Computed values

| crystal | space group | method | mean atomic volume [Å^3/atom] |
|---|---|---|---|
| Ag3As | Pmm2 | DFT (PBEsol) | 17.1 |